First-principles data

BEEF-vdW against the same mixture relaxed again predicts that Ba8Be24O31 [C2] (compare: mixture) has an E(compound) − E(competing-phase mixture) in BEEF-vdW of 30 meV per atom. BEEF-vdW against the same mixture relaxed again predicts that BaSiC [P2] (compare: mixture) has an E(compound) − E(competing-phase mixture) in BEEF-vdW of 114 meV per atom.